DFT results

Calculations on MgSc₂O₄ [No. 160] (at the lattice parameters of MgGa₂O₄) with r²SCAN yield an avg. NN distance rNN of 1.933 Å and an average first-shell bond length around the Sc site of 2.006 Å.